DFT results

La$_3$Ag$_2$In$_7$ [R$\bar{3}$m, No. 166] | r²SCAN | 5s-projected electron count per In site in the occupied bands: 1.1 | barycentre of the filled part of the In 5s band referenced to the Fermi energy: -5.79 eV | 5p-projected electron count per In site in the occupied bands: 2.2 | barycentre of the filled part of the In 5p band referenced to the Fermi energy: -2.91 eV
YScAg$_2$Ge$_2$ [P3m1, No. 156] | r²SCAN | incompressibility: 92 GPa